DFT results

Within hybrid DFT (HSE06), Al on Hf's site next to interstitial H in monoclinic HfO2 (space group P21/c) (net spin 1 μB at charge -1 and 0 μB at charge -2, in a metastable form at charge -1) (remark: one charge is never the lowest (negative U); it has rearranged away from the named sites) is found to have an offset ΔQ of the potential energy curve minima for charge states -1 and -2 of 3.67 amu^½ Å and a maximum atomic displacement between charge states -1 and -2 of 0.68 Å.
Within r²SCAN on r²SCAN+rVV10 geometries, intact adsorbed SiMe3Cl on bare TiN (100) substrate (areal coverage of 0.86 per square nanometer) (remark: at best metastable, as a reacted form is lower) is found to have a Φ_(surface+adsorbate) of 2.13 eV.